Relaxed structures from a DFT study of a regular Hf atom (as a self-trapping site) near the interface of HfO2/SiO2 on Si(110)

They can include metastable forms and reference structures, such as a clean host or a free molecule. Learned potentials proposed many of the starting structures, and made any amorphous part.

A periodic cell (H4Hf34O130Si122, charge -1, net moment 1 μB), relaxed in r2SCAN:
290
Lattice="10.8885 0 0 0 11.549 0 -0.6497 0.8591 35.8661" pbc="T T T"
Si 2.421 5.883 0.175
Si 6.777 3.993 0.336
Si 8.036 6.031 0.273
Si 1.2 7.939 0.32
Si 6.732 8.01 0.261
Si 2.561 9.895 0.256
Si 7.931 10.068 0.344
Si 6.524 0.408 0.527
Si 8.124 2.084 0.512
Si 2.608 2.169 0.472
Si 1.126 3.973 0.541
Si 1.251 0.264 0.557
Si 3.948 5.997 2.083
Si 5.325 7.942 2.183
Si 3.909 9.837 2.225
Si 5.377 4.103 2.263
Si 9.351 6.011 2.27
Si 10.741 7.945 2.28
Si 9.349 9.885 2.274
Si 5.204 0.242 2.4
Si 10.783 0.204 2.444
Si 9.452 2.132 2.417
Si 3.955 2.217 2.376
Si 10.712 4.088 2.447
Si 2.606 6.012 4.11
Si 6.655 0.213 4.248
Si 6.675 4.1 4.223
Si 8.022 6.022 4.206
Si 1.206 7.918 4.207
Si 6.633 7.92 4.164
Si 2.581 9.822 4.194
Si 8.008 9.834 4.212
Si 1.263 0.217 4.3
Si 7.998 2.145 4.256
Si 2.558 2.186 4.263
Si 1.222 4.117 4.311
Si 5.291 4.076 6.126
Si 3.921 5.995 6.095
Si 9.368 6.005 6.139
Si 5.285 7.904 6.092
Si 10.748 7.907 6.145
Si 3.939 9.827 6.129
Si 9.369 9.829 6.146
Si 5.281 0.211 6.151
Si 10.728 0.207 6.152
Si 9.375 2.147 6.179
Si 3.94 2.153 6.158
Si 10.727 4.08 6.218
Si 1.226 0.195 8.027
Si 7.985 5.983 8.036
Si 6.613 7.896 8.025
Si 6.629 0.204 8.072
Si 2.569 2.129 8.07
Si 7.997 2.126 8.1
Si 1.205 4.05 8.146
Si 6.638 4.053 8.057
Si 2.577 5.958 8.064
Si 1.226 7.899 8.065
Si 2.58 9.818 8.064
Si 7.975 9.808 8.056
Si 9.398 5.978 9.911
Si 5.24 7.869 9.942
Si 10.683 11.71 9.858
Si 3.881 2.127 10.024
Si 9.391 2.102 10.013
Si 5.298 4.012 9.997
Si 3.911 5.92 10.029
Si -0.154 7.898 9.968
Si 3.903 9.81 10.034
Si 9.338 9.799 9.976
Si 5.255 11.739 9.981
Si -0.179 4.052 10.07
Si 1.103 11.709 11.744
Si 2.346 2.147 11.849
Si 6.834 3.994 11.807
Si 8.069 5.969 11.805
Si 6.682 7.851 11.78
Si 1.228 7.841 11.875
Si 8.012 9.796 11.937
Si 6.652 11.747 11.865
Si 8.095 2.033 11.978
Si 2.533 5.915 11.975
Si 2.5 9.817 11.964
Si 1.01 4.051 12.129
Si 5.348 4.066 13.528
Si 5.129 0.408 13.616
Si 3.804 2.31 13.604
Si 5.358 7.976 13.674
Si 4.074 9.895 13.74
Si -0.146 11.685 13.695
Si 4.046 5.978 13.797
Si 9.265 5.971 13.811
Si -0.088 7.758 13.784
Si 9.474 9.662 13.832
Si 9.211 1.876 14.109
Si 10.431 3.965 14.147
O 1.223 11.821 14.676
H 5.828 0.671 14.878
H 8.276 6.186 14.908
O 6.33 8.306 14.968
O 3.261 2.747 15.145
O 5.612 3.923 15.207
O 0.826 7.794 15.196
O 3.479 5.447 15.297
O 8.739 9.318 15.287
O 8.224 1.448 15.403
O 3.828 9.685 15.377
O 0.251 4.209 15.662
Si 4.084 4.004 15.839
Si 7.258 9.202 15.926
O 6.822 10.757 16.135
Si 1.234 11.518 16.247
O 0.404 10.14 16.425
Si 7.594 0.561 16.621
Si 0.906 8.607 16.577
Si 3.426 9.896 16.901
O 0.488 1.144 17.011
O 2.675 11.336 16.95
Si -0.129 4.491 17.192
O 2.398 8.666 17.215
O 4.035 3.904 17.439
O 9.408 5.384 17.36
O 7.184 8.461 17.352
O 6.515 1.397 17.53
O 8.769 11.638 17.647
O -0.067 7.994 17.689
O 1.064 5.24 18.006
O 10.41 3.166 18.052
O 4.519 9.91 18.102
Si 0.468 1.92 18.399
Si 8.641 5.745 18.712
O 7.049 5.864 18.652
O 1.929 2.304 19.012
Si 6.505 1.79 19.107
O 8.973 7.32 19.182
Hf 6.848 7.925 19.175
Si 10.474 7.992 19.242
O 7.303 3.153 19.345
Hf 3.642 3.707 19.344
Hf 9.116 11.127 19.493
O -0.115 1.005 19.645
Si 1.25 5.539 19.608
O 4.767 7.895 19.669
Si 4.216 9.472 19.653
O 4.997 2.049 19.755
O 2.837 5.577 19.851
O 7.704 9.614 19.883
O 7.252 0.605 19.978
O 0.581 6.975 20.004
O 10.373 9.435 19.974
O 8.998 4.975 20.095
O 2.72 9.79 20.126
O 0.582 4.36 20.489
O 5.018 4.766 20.504
Hf 6.995 4.543 20.724
O 5.214 10.116 20.751
O 6.694 6.707 21.019
Hf 1.608 1.464 21.069
O 2.99 2.955 21.144
Hf 4.483 6.628 21.411
O 9.029 11.287 21.538
Hf 6.904 10.754 21.601
O 3.174 12.026 21.783
Hf 10.096 4.658 21.926
Hf 4.587 2.102 21.976
O 3.084 7.958 22.019
O 0.72 11.197 21.992
O 6.389 3.053 22.062
O 9.542 7.435 22.092
Hf 2.485 9.993 22.135
Hf 9.987 9.426 22.229
O 8.073 5.015 22.538
O 7.791 9.202 22.598
O 5.656 12.005 22.626
O 9.446 2.868 22.679
O 1.014 2.16 22.829
O 3.397 5.57 22.8
Hf 7.728 7.118 22.812
O 0.941 8.778 22.944
O 0.517 5.545 23.002
O 5.6 7.402 23.103
Hf 10.138 0.874 23.226
Hf 1.781 6.978 23.453
O 3.755 2.887 23.727
Hf 7.582 2.913 23.745
O 3.782 10.022 23.755
O 8.236 0.976 23.898
O 9.791 10.486 23.892
O 5.979 4.689 24.445
Hf 4.012 4.828 24.535
Hf 4.875 8.494 24.618
O 6.286 10.129 24.624
Hf 4.97 11.681 24.575
Hf 1.905 2.294 24.742
O 6.05 1.88 24.789
O 8.336 6.735 24.754
O 3.328 7.127 24.836
O 0.186 1.143 25.01
O 3.128 0.769 25.258
O 2.076 4.277 25.27
O 0.683 6.814 25.363
Hf 8.277 10.549 25.404
O 7.96 3.526 25.644
Hf 7.152 5.454 26.013
O 5.865 7.09 25.998
O 9.714 9.227 26.006
Hf 9.797 7.347 26.123
O 8.872 12.037 26.489
O 3.891 5.419 26.647
O 4.508 9.245 26.6
O 5.272 11.817 26.636
Hf 6.445 2.351 26.735
Hf 1.748 5.679 26.803
O 1.595 2.053 26.887
O 7.369 9.834 27.066
Hf -0.107 12.075 27.051
O 4.398 2.577 27.172
O 8.578 6.148 27.331
Hf 3.255 0.803 27.413
O 6.231 4.284 27.401
O 1.741 10.845 27.377
Hf 4.459 7.344 27.46
O 0.141 4.673 27.565
O 2.446 7.552 27.607
Hf 5.73 10.21 27.921
O -0.125 7.423 27.986
Hf 1.12 9.049 28.265
Hf 4.397 4.184 28.42
O 6.803 1.671 28.524
O -0.434 1.764 28.487
O 2.458 4.561 28.474
O -0.505 10.46 28.466
Hf 1.035 3.05 28.711
O 5.362 8.504 28.936
Hf 9.773 5.685 28.982
O 4.901 6.063 29.027
O 4.3 11.447 29.015
O 2.638 1.842 29.26
O 8.025 11.308 29.628
O 8.255 4.633 29.727
Si 9.488 10.642 29.816
Si 7.306 1.174 29.964
O 0.197 4.361 30.128
O 1.734 8.981 30.074
O 4.689 3.302 30.308
O 9.164 9.169 30.291
Hf 4.109 1.151 30.596
O 8.345 2.201 30.622
O 9.748 6.756 30.646
Hf 5.356 7.218 30.64
O 6.035 0.919 30.92
O -0.499 11.475 30.859
Si 8.176 3.751 31.073
O 7.223 7.524 31.057
Si 8.782 7.91 31.206
O 3.992 8.41 31.361
Si 2.397 8.489 31.49
O 0.427 2.314 31.594
Si 0.06 3.902 31.699
Si 5.191 4.048 31.716
O 4.82 5.595 31.706
O 6.79 3.91 31.878
O 1.807 7.033 31.879
Si -0.229 0.901 32.107
O 9.397 4.089 32.106
O 3.29 11.766 32.104
O 1.115 4.659 32.656
O 9.018 8.376 32.735
O 1.995 9.504 32.668
O 4.426 3.096 32.805
O 9.287 1.14 32.917
Si 2.278 11.027 33.134
O 0.858 11.784 33.077
Si 1.296 6.204 33.166
O -0.178 6.641 33.625
Si 9.602 7.712 34.072
Si 4.37 3.075 34.445
O 2.281 6.434 34.45
Si 8.99 1.189 34.503
O 2.755 10.967 34.687
O 8.166 2.53 34.908
O 2.825 3.096 34.916
O 5.141 4.43 34.919
O 8.435 6.926 34.862
H 5.179 8.848 34.935
O 8.218 11.365 34.904
O 5.054 1.709 34.995
O -0.594 8.862 34.974
O -0.466 1.308 35.199
H -0.466 4.661 35.264

A periodic cell (H4Hf34O130Si122, charge -1, net moment 1 μB), relaxed in HSE06:
290
Lattice="10.8885 0 0 0 11.549 0 -0.6497 0.8591 35.8661" pbc="T T T"
Si 2.422 5.887 0.202
Si 8.04 6.036 0.312
Si 1.197 7.941 0.341
Si 6.739 8.016 0.288
Si 2.567 9.893 0.27
Si 6.788 3.998 0.372
Si 7.933 10.078 0.364
Si 6.53 0.42 0.546
Si 8.136 2.088 0.538
Si 2.615 2.174 0.496
Si 1.261 0.264 0.578
Si 1.134 3.977 0.572
Si 3.953 6 2.102
Si 5.329 7.943 2.202
Si 3.915 9.837 2.238
Si 5.378 4.104 2.287
Si 9.359 6.017 2.298
Si 10.742 7.953 2.299
Si 9.353 9.893 2.29
Si 5.206 0.244 2.416
Si 9.462 2.136 2.441
Si 3.958 2.218 2.401
Si 10.791 0.208 2.464
Si 10.716 4.093 2.472
Si 2.609 6.015 4.122
Si 6.679 4.102 4.24
Si 8.022 6.025 4.223
Si 1.211 7.922 4.218
Si 6.636 7.923 4.178
Si 2.586 9.824 4.204
Si 8.011 9.837 4.222
Si 1.269 0.218 4.316
Si 6.659 0.214 4.258
Si 7.999 2.147 4.271
Si 2.557 2.188 4.279
Si 1.226 4.121 4.329
Si 5.29 4.076 6.134
Si 3.924 5.996 6.102
Si 9.37 6.006 6.148
Si 5.286 7.904 6.101
Si 10.748 7.907 6.149
Si 3.944 9.828 6.134
Si 5.282 0.212 6.153
Si 10.727 0.207 6.159
Si 9.377 2.146 6.188
Si 3.943 2.153 6.167
Si 10.727 4.081 6.228
Si 9.371 9.829 6.151
Si 1.228 0.193 8.027
Si 7.983 5.981 8.036
Si 6.613 7.893 8.03
Si 6.631 0.202 8.068
Si 2.567 2.127 8.071
Si 7.995 2.125 8.102
Si 1.206 4.047 8.148
Si 6.637 4.051 8.059
Si 2.575 5.956 8.062
Si 1.228 7.897 8.063
Si 2.579 9.816 8.06
Si 7.974 9.806 8.055
Si 9.4 5.975 9.901
Si 5.234 7.865 9.938
Si 10.683 11.707 9.852
Si 3.879 2.122 10.02
Si 9.392 2.099 10.008
Si 5.292 4.008 9.989
Si 3.907 5.916 10.024
Si -0.155 7.894 9.959
Si 3.899 9.806 10.025
Si 9.341 9.796 9.966
Si 5.249 11.734 9.966
Si -0.18 4.048 10.066
Si 1.103 11.707 11.737
Si 2.348 2.143 11.843
Si 6.833 3.99 11.788
Si 8.063 5.965 11.784
Si 6.68 7.847 11.769
Si 6.647 11.739 11.839
Si 1.225 7.835 11.864
Si 2.494 9.812 11.948
Si 8.007 9.792 11.915
Si 8.085 2.025 11.961
Si 2.529 5.909 11.967
Si 1.009 4.045 12.119
Si 5.352 4.067 13.511
Si 5.13 0.398 13.588
Si 3.816 2.31 13.591
Si 5.356 7.975 13.661
Si 4.068 9.889 13.716
Si -0.16 11.68 13.677
Si 4.05 5.973 13.781
Si 9.257 5.962 13.785
Si -0.103 7.75 13.762
Si 9.462 9.656 13.809
Si 9.199 1.87 14.087
Si 10.42 3.959 14.123
O 1.199 11.826 14.662
H 5.848 0.632 14.844
H 8.275 6.17 14.886
O 6.312 8.314 14.962
O 3.281 2.747 15.129
O 5.62 3.931 15.185
O 0.797 7.78 15.178
O 3.491 5.444 15.279
O 8.72 9.314 15.256
O 3.815 9.68 15.349
O 8.227 1.448 15.39
O 0.218 4.198 15.644
Si 4.097 4.005 15.823
Si 7.249 9.206 15.912
O 6.83 10.764 16.129
Si 1.225 11.507 16.227
O 0.397 10.129 16.391
Si 7.602 0.565 16.612
Si 0.892 8.598 16.551
Si 3.412 9.879 16.871
O 2.666 11.319 16.921
O 0.494 1.124 17.011
Si -0.153 4.475 17.174
O 2.385 8.652 17.177
O 7.176 8.469 17.34
O 4.042 3.902 17.42
O 9.381 5.359 17.352
O 6.529 1.403 17.522
O 8.774 11.642 17.637
O -0.073 8.002 17.676
O 10.407 3.147 18.031
O 1.031 5.232 17.984
O 4.494 9.891 18.079
Si 0.471 1.912 18.389
O 7.041 5.87 18.649
Si 8.631 5.739 18.704
O 1.926 2.302 19.003
Si 6.514 1.794 19.098
O 8.969 7.314 19.16
Hf 6.848 7.929 19.161
Si 10.469 7.987 19.227
O 7.299 3.16 19.34
Hf 3.645 3.706 19.325
Hf 9.12 11.126 19.48
O -0.109 1.002 19.636
Si 1.231 5.525 19.583
Si 4.214 9.475 19.637
O 5.008 2.049 19.746
O 4.769 7.902 19.667
O 2.816 5.555 19.814
O 7.711 9.617 19.871
O 7.265 0.611 19.965
O 0.572 6.965 19.98
O 10.368 9.425 19.963
O 8.985 4.978 20.089
O 2.728 9.791 20.131
O 0.563 4.359 20.475
O 5.006 4.777 20.498
Hf 6.983 4.548 20.717
O 5.229 10.131 20.708
O 6.688 6.714 21.013
Hf 1.608 1.457 21.059
O 2.996 2.94 21.121
Hf 4.486 6.638 21.411
O 9.03 11.281 21.525
Hf 6.907 10.756 21.58
O 3.168 12.024 21.789
Hf 10.088 4.66 21.92
Hf 4.587 2.096 21.964
O 3.088 7.964 22.025
O 0.717 11.194 21.983
O 6.383 3.059 22.061
O 9.537 7.445 22.101
Hf 2.481 9.993 22.136
Hf 9.984 9.43 22.225
O 8.067 5.023 22.518
O 7.782 9.206 22.586
O 5.655 12 22.62
O 9.444 2.88 22.698
O 1.01 2.152 22.816
O 3.394 5.577 22.79
Hf 7.725 7.119 22.806
O 0.942 8.778 22.936
O 0.513 5.55 22.985
O 5.599 7.394 23.102
Hf 10.136 0.876 23.231
Hf 1.778 6.975 23.445
O 3.753 2.89 23.712
Hf 7.573 2.904 23.747
O 3.779 10.016 23.757
O 8.233 0.979 23.885
O 9.788 10.491 23.887
O 5.972 4.683 24.454
Hf 4.007 4.835 24.525
Hf 4.872 8.488 24.618
O 6.275 10.122 24.631
Hf 4.962 11.674 24.569
Hf 1.907 2.295 24.729
O 8.328 6.711 24.749
O 6.05 1.866 24.8
O 3.327 7.11 24.83
O 0.197 1.149 25.003
O 3.126 0.778 25.252
O 2.087 4.276 25.263
O 0.687 6.8 25.358
Hf 8.271 10.538 25.405
O 7.943 3.518 25.646
Hf 7.143 5.445 26.013
O 5.86 7.086 25.999
O 9.67 9.19 25.983
Hf 9.795 7.319 26.114
O 8.903 12.017 26.468
O 4.497 9.228 26.591
O 5.24 11.807 26.631
Hf 6.435 2.347 26.742
O 3.894 5.412 26.65
Hf 1.756 5.676 26.799
O 1.599 2.056 26.882
Hf -0.094 12.079 27.048
O 7.354 9.871 27.079
O 4.406 2.568 27.207
O 8.583 6.133 27.324
Hf 3.247 0.808 27.41
O 6.23 4.275 27.411
O 1.735 10.839 27.374
Hf 4.453 7.338 27.459
O 0.148 4.686 27.573
O 2.44 7.542 27.607
Hf 5.702 10.211 27.912
O -0.134 7.431 27.979
Hf 1.117 9.045 28.276
Hf 4.401 4.191 28.433
O 6.835 1.627 28.504
O -0.425 1.774 28.474
O 2.462 4.557 28.47
O -0.49 10.468 28.486
Hf 1.036 3.057 28.708
O 5.339 8.507 28.93
Hf 9.771 5.689 28.986
O 4.902 6.07 29.029
O 4.285 11.444 29.01
O 2.632 1.84 29.262
O 8.261 4.632 29.729
O 8.058 11.304 29.675
Si 9.527 10.663 29.851
Si 7.318 1.164 29.962
O 0.198 4.362 30.134
O 1.748 8.964 30.076
O 4.679 3.304 30.33
O 9.246 9.197 30.363
Hf 4.106 1.149 30.591
O 8.335 2.206 30.627
O 9.724 6.763 30.642
Hf 5.363 7.235 30.639
O 6.031 0.914 30.894
O -0.459 11.516 30.873
O 7.224 7.593 31.032
Si 8.177 3.754 31.073
Si 8.787 7.928 31.223
O 3.995 8.407 31.374
Si 2.402 8.499 31.501
O 0.436 2.338 31.63
Si 0.06 3.92 31.708
Si 5.196 4.058 31.729
O 4.845 5.607 31.701
O 6.794 3.915 31.875
O 1.802 7.057 31.917
Si -0.21 0.923 32.136
O 9.396 4.098 32.104
O 3.308 11.787 32.123
O 1.109 4.682 32.663
O 2.006 9.534 32.658
O 4.439 3.133 32.838
O 8.994 8.344 32.768
O 9.303 1.143 32.944
Si 2.295 11.044 33.147
O 0.881 11.809 33.098
Si 1.294 6.218 33.195
O -0.18 6.64 33.66
Si 9.596 7.704 34.104
Si 8.997 1.189 34.528
Si 4.383 3.099 34.475
O 2.276 6.441 34.478
O 2.758 10.958 34.702
O 8.186 2.532 34.943
O 8.439 6.923 34.906
O 8.212 11.373 34.921
O 5.067 1.732 35.018
O 2.843 3.114 34.952
O 5.154 4.448 34.957
H 5.196 8.849 34.956
O -0.593 8.855 34.995
O -0.462 1.289 35.228
H -0.454 4.666 35.293
